Crystal	Symmetry	Functional	Remark	Calculated energy band gap [eV]
Nd2MgTiO6	P21/c	HSE06	4f levels left out	5.04